First-principles data

formula, space group, functional, remark, F2 release energy [eV per molecule]
MgCrF5, C2/c, r2SCAN+U, the crystal is unstable, 7.89